Simulation summary

Calculations on a (001) slab of Al4SiO8 (C2/m) (7.4-Å-thick slab) with DFT-PBE yield a mean nearest-neighbour distance of 1.788 Å, a film thickness measured between the outermost atomic centers of 6.692 Å and a shortest nearest-neighbor distance of 1.737 Å.
Calculations on a (11-20) slab of CaAl2PbSi (calcium aluminum lead silicide) (P3m1) (8.7-Å-thick slab) with DFT-PBE yield a mean nearest-neighbour distance of 2.668 Å, a film thickness measured between the outermost atomic centers of 7.826 Å and a shortest nearest-neighbor distance of 2.452 Å.
With PBE+D3(BJ), we obtain for a sheet of rhombohedral Bi2Se3 (R-3m) (1 layer) a mean nearest-neighbour distance of 2.901 Å, a distance between the outermost atomic planes of 7.051 Å and a lattice constant a of 4.120 Å.
Calculations on a (100) slab of GeSiN2O (P21) (19.2-Å-thick slab) with DFT-PBEsol yield a mean nearest-neighbour distance of 1.700 Å, a film thickness measured between the outermost atomic centers of 17.77 Å and a shortest nearest-neighbor distance of 1.618 Å.
With DFT (LDA), we obtain for a (100) slab of intermetallic YAg2 (I4/mmm) (3.6-Å-thick slab) a mean nearest-neighbour distance of 2.808 Å, a film thickness measured between the outermost atomic centers of 2.135 Å and a shortest nearest-neighbor distance of 2.783 Å.
With PBE+D3(BJ), we obtain for a 2D sheet of Zn2PBr (R3m) (N = 2 layers) a mean nearest-neighbour distance of 2.364 Å, a distance between the outermost atomic planes of 10.45 Å and an average interlayer distance d of 6.816 Å.
With DFT-PBEsol, we obtain for a (11-20) slab of Pb2SSe (P3m1) (10.4-Å-thick slab) a mean nearest-neighbour distance of 2.750 Å, a film thickness measured between the outermost atomic centers of 8.260 Å and a shortest nearest-neighbor distance of 2.605 Å.
Calculations on a (0001) slab of InGaO3 (indium gallium oxide) (R-3) (9.4-Å-thick slab) with DFT-PBEsol yield a mean nearest-neighbour distance of 1.984 Å, a film thickness measured between the outermost atomic centers of 7.192 Å and a shortest nearest-neighbor distance of 1.908 Å.
With PBE+D3(BJ), we obtain for a 2D sheet of VSe2 (vanadium diselenide) (P-3m1) (N = 3 layers) (remark: not the ground state) a mean nearest-neighbour distance of 2.469 Å, a distance between the outermost atomic planes of 15.17 Å and an average interlayer distance d of 5.998 Å.
Calculations on the (110) surface of CsCl-type LaHg (Pm-3m) (13.8 Å film) with DFT-PBE yield a mean nearest-neighbour distance of 3.317 Å, a film thickness measured between the outermost atomic centers of 10.91 Å and a shortest nearest-neighbor distance of 3.265 Å.
Calculations on a (0001) slab of SnO2 (tin dioxide) (P3221) (8.3-Å-thick slab) with DFT-PBEsol yield a mean nearest-neighbour distance of 1.955 Å, a film thickness measured between the outermost atomic centers of 6.115 Å and a shortest nearest-neighbor distance of 1.921 Å.
Calculations on a (11-20) slab of intermetallic Ni2AuInBi (P3m1) (8.7-Å-thick slab) with DFT-PBEsol yield a mean nearest-neighbour distance of 2.591 Å, a film thickness measured between the outermost atomic centers of 7.005 Å and a shortest nearest-neighbor distance of 2.544 Å.
With DFT-PBE, we obtain for a (11-20) slab of PbSnSSe (R3m) (6.4-Å-thick slab) a mean nearest-neighbour distance of 2.652 Å, a film thickness measured between the outermost atomic centers of 4.184 Å and a shortest nearest-neighbor distance of 2.537 Å.
Calculations on the (100) surface of ZrTiSiGe (P21/m) (9.7 Å film) with DFT-PBEsol yield a mean nearest-neighbour distance of 2.563 Å, a film thickness measured between the outermost atomic centers of 8.873 Å and a shortest nearest-neighbor distance of 2.491 Å.
Calculations on a (11-20) slab of Pb4S3Se (R-3m) (4.2-Å-thick slab) with DFT-PBEsol yield a mean nearest-neighbour distance of 2.709 Å, a film thickness measured between the outermost atomic centers of 2.046 Å and a shortest nearest-neighbor distance of 2.690 Å.
With DFT-PBEsol, we obtain for a (100) slab of TiNbGe2 (titanium niobium germanide) (Cmmm) (7.2-Å-thick slab) a mean nearest-neighbour distance of 2.609 Å, a film thickness measured between the outermost atomic centers of 5.613 Å and a shortest nearest-neighbor distance of 2.546 Å.
With DFT-PBE, we obtain for a (100) slab of orthorhombic nickel monosilicide (Pnma) (5.2-Å-thick slab) a mean nearest-neighbour distance of 2.285 Å, a film thickness measured between the outermost atomic centers of 4.250 Å and a shortest nearest-neighbor distance of 2.270 Å.
With DFT-PBEsol, we obtain for the (001) surface of HfGe2 (Cmcm) (9.4 Å film) a mean nearest-neighbour distance of 2.639 Å, a film thickness measured between the outermost atomic centers of 7.775 Å and a shortest nearest-neighbor distance of 2.529 Å.
With DFT-PBE, we obtain for a (001) slab of rock-salt indium nitride (9.4-Å-thick slab) a mean nearest-neighbour distance of 2.332 Å, a film thickness measured between the outermost atomic centers of 7.029 Å and a shortest nearest-neighbor distance of 2.331 Å.
With DFT-r2SCAN, we obtain for a (010) slab of MgZnO2 (magnesium zinc oxide) (Pmc21) (22.4-Å-thick slab) a mean nearest-neighbour distance of 1.946 Å, a film thickness measured between the outermost atomic centers of 20.52 Å and a shortest nearest-neighbor distance of 1.881 Å.
With DFT-PBE, we obtain for a film, in (10-10) orientation, of Ru (ruthenium) (thickness ~12 Å, Ir replacing the outermost Ru atoms) a mean nearest-neighbour distance of 2.636 Å, a distance between the outermost atomic planes of 9.960 Å and a nearest-neighbour distance from a substitution site to the rest of the slab of 2.620 Å.
With DFT-PBEsol, we obtain for a (111) slab of LaB6 (lanthanum hexaboride) (Pm-3m) (7.2-Å-thick slab) a mean nearest-neighbour distance of 1.827 Å, a film thickness measured between the outermost atomic centers of 5.533 Å and a shortest nearest-neighbor distance of 1.619 Å.
With DFT-PBEsol, we obtain for a (010) slab of BiSb3SeTe5 (Cm) (4.3-Å-thick slab) a mean nearest-neighbour distance of 2.734 Å, a film thickness measured between the outermost atomic centers of 4.157 Å and a shortest nearest-neighbor distance of 2.574 Å.
With DFT-PBEsol, we obtain for a (001) slab of rock-salt vanadium carbide (Fm-3m) (14.4-Å-thick slab) a mean nearest-neighbour distance of 2.009 Å, a film thickness measured between the outermost atomic centers of 12.46 Å and a shortest nearest-neighbor distance of 1.916 Å.